Task: estimate the r2SCAN+rVV10 result for RbCu2Sc3Te6 (C2/m).
Answer: electron density of states mass 1.6 m_e, effective density of conduction states at 300 K 5e+19 per cm³, distance to the next conduction band 0.44 eV, hole mass 0.27 m_e, hole density of states mass 0.37 m_e and effective density of valence states at 300 K 5.7e+18 per cm³

Q: What does r2SCAN + SOC give for rhombohedral Tl2PbTe2 (R-3m)?
A: The valence spin splitting is 0.00 meV, the valence spin splitting coefficient α is 0.00 eV Å, the conduction spin splitting is 0.00 meV and the conduction spin splitting coefficient α is 0.00 eV Å.